DFT results

[LDA] Mn5NiSnGe (Amm2, No. 38): total magnetic moment per atom = 1.04 Bohr magnetons per atom